DFT results

Calculations on an F atom (bonded to Sn; accepting 2 H bonds from O; one of 2 alike) of intact adsorbed SnF4 on hydroxyl-terminated α-Al2O3(0001) at a bridging OH coverage of 15.3 nm⁻² (0.73 nm⁻² coverage) with r2SCAN ΔSCF on r2SCAN+rVV10 geometries (remark: not checked against measurements; at best metastable, as a reacted form is lower; a bond of the surface opens) yield a F 1s binding energy minus that of F bonded to Sn in gaseous SnF4 of -4.49 eV, an initial-state contribution to the F 1s core-level shift relative to F bonded to Sn in gas-phase SnF4 of -3.33 eV and a screening term in ΔEB(F 1s) relative to Sn-bound F in SnF4(g) of -1.16 eV. Calculations on an F atom (bonded to Si of the surface; F-surface Si 1.57 Å) of reacted NF3 (split into FNO (with O from the slab, with no bond to the surface) and 2 × F (on Si)) on dehydrated a-SiO2 surface carrying free OH groups (1.4 per nm²) alongside strained, exposed Si atoms (0.69 nm⁻² coverage) with r2SCAN ΔSCF on r2SCAN+rVV10 geometries (remark: not checked against measurements; one small patch, and a learned potential made the glass; the surface is metastable, as it has a lower form; other products may be lower) yield a F 1s binding energy minus that of F bonded to N in gaseous NF3 of -2.40 eV, an initial-state contribution to the F 1s core-level shift relative to F bonded to N in gas-phase NF3 of -2.12 eV and a screening term in ΔEB(F 1s) relative to N-bound F in NF3(g) of -0.28 eV. With PBEsol ΔSCF on r2SCAN geometries, we obtain for a substitutional Ga impurity complexed with an interstitial F atom (Ga_Si–F_i) in diamond cubic Si (charge 0, atom: F with 1 Si at 1.66 Å and 1 Ga at 1.99 Å, part of the defect) (remark: such values missed their lab check, which had only other elements; one k-point can split like atoms by about 0.3 eV) a ΔEB(F 1s) relative to F_i (q = +1) of -1.42 eV. Calculations on an F atom (bonded to C; 2.2 Å above the adsorbate-free surface's top heavy atom; one of 3 alike) of intact adsorbed hexafluoroacetylacetone (enol) on (0001)-oriented β-Si3N4 with surface concentrations of 6.0 × 10¹⁴ NH2/cm² and 6.0 × 10¹⁴ NH/cm² (0.67 nm⁻² coverage) with PBEsol ΔSCF on r2SCAN+rVV10 geometries (remark: not checked against measurements; at best metastable, as a reacted form is lower) yield a F 1s core-level shift vs. C-bonded F lying 1.35 Å from its non-hydrogen neighbour in gaseous Hhfac of -3.16 eV. With HSE06 ΔSCF on r2SCAN geometries, we obtain for O-site F complexed with Hf-site Si (F_O–Si_Hf) in monoclinic HfO2 in P21/c (charge -1, on the O site with 4 Hf at 2.14 to 2.25 Å, atom: F with 3 Hf at 2.17 to 2.27 Å, 3 O at 2.41 to 2.56 Å and 1 Si at 2.69 Å, part of the defect) (remark: such values missed their lab check, which had only other elements) a F 1s XPS chemical shift vs. F on the O site (q = +1) of -0.96 eV. Calculations on an F atom (bonded to Ru of the surface) of intact adsorbed ClF3 on Ru(0001), with a quarter layer of O in hcp hollows (2×2) (coverage 0.99 per nm²) with r2SCAN ΔSCF on r2SCAN+rVV10 geometries (remark: not checked against measurements; partly dissociated, with a bond stretched by over 18%; at best metastable, as a reacted form is lower) yield a F 1s BE shift (adsorbate-free surface's work function added, ref. Cl-bound F in ClF3 gas, 1.71 Å from its non-H neighbor) of -4.53 eV, an initial-state part of the F 1s shift (relative to F bonded to Cl in gaseous ClF3, 1.71 Å from its heavy neighbour, after adding the adsorbate-free surface's work function) of -1.04 eV and a final-state (screening) part of the F 1s shift (relative to F bonded to Cl in gaseous ClF3, 1.71 Å from its heavy neighbour, after adding the adsorbate-free surface's work function) of -3.49 eV. With PBEsol ΔSCF on r2SCAN+rVV10 geometries, we obtain for an F atom (bonded to Zr of the surface; one of 2 alike) of reacted XeF2 (split into Xe (with no bond to the surface) and 2 × F (on Zr)) on hydroxylated (-111) surface of monoclinic ZrO2 with 4.5 bridging OH groups per nm² (0.75 nm⁻² coverage) (remark: not checked against measurements; other products may be lower) a F 1s binding energy minus that of F bonded to Xe in gaseous XeF2 of -3.15 eV. With PBEsol ΔSCF on r2SCAN+rVV10 geometries, we obtain for an F atom (bonded to Ti of the surface; one of 2 alike) of reacted XeF2 (split into Xe (on Ti) and 2 × F (on Ti)) on bare (001) surface of C54-TiSi2 (0.64 nm⁻² coverage) (remark: not checked against measurements; the thin slab distorts; the surface is metastable, as it has a lower form; other products may be lower) a F 1s binding energy shift relative to F bonded to Xe in gas-phase XeF2 (work function of the adsorbate-free surface added) of -3.79 eV.